According to r²SCAN+rVV10, TiNbGaC [P-3m1] has a density of states within about 0.2 eV of the Fermi energy of 0.317 states/eV per atom.
At the LDA level, B₅N₂PAs₂ [Cm] shows a calculated electronic band gap of 0.6 eV.
At the HSE06 level, SnSi₇ [Pmm2] (0.5 GPa) shows a calculated electronic band gap of 0.8 eV.
According to LDA, Zn₅S₃Te₂ [C2] (under uniaxial strain of -3% in the [010] direction) has a ΔE vs. the undeformed cell of 3.323 meV atom⁻¹ and a uniaxial stress (tension positive) of -1.559 GPa.